According to HSE06, interstitial O in a stack of monoclinic HfO2(001) between TaN(001) electrodes (2.0 Å from the electrode's outer plane at interface 2, 7.5×10¹³ per cm²) (remark: one site in one model; not checked against measurements) has a defect formation energy at the electrode Fermi level, referenced to O2 molecules of -5.67 eV. According to HSE06, a vacancy on an O site in a stack of (010)-oriented monoclinic HfO2 between W(110) electrodes, enriched by 5.6 O atoms per square nanometre (6.5 Å from the electrode's outer plane at interface 1, in the monoclinic HfO2, at a site bonded to 3 Hf, 9.4×10¹³ per cm²) (remark: one site in one model; not checked against measurements) has a defect formation energy at the electrode Fermi level, referenced to O2 molecules of 6.49 eV, an O scavenging energy with the electrode interior taking up this site's O interstitially (negative = energy gain) of 7.05 eV and an energy to move O from this site to the nearer interface (negative if favorable) of 2.70 eV. According to LAK, F substituting for N in a TiN(001)/monoclinic ZrO2(010)/TiN(001) stack carrying 5.5 extra O atoms per nm² (in the electrode's outer plane at interface 1, at a site bonded to 5 Ti, 9.2×10¹³ per cm²) (remark: one site in one model; not checked against measurements) has a defect formation energy at the electrode Fermi level, referenced to F2 and N2 molecules of -2.36 eV. At the LAK level, La at the position of one Al atom in amorphous Al2O3 between Ru(0001) electrodes (8.9 Å from the electrode's outer plane at interface 2, in the amorphous Al2O3, at a site bonded to 4 O, 10.5×10¹³ per cm²) (remark: one site in one model; the defect moves or rebonds away from this site; includes a wider rearrangement of the stack; not checked against measurements) shows a formation energy at the electrode's Fermi level (against double hcp La and fcc Al) of -0.27 eV.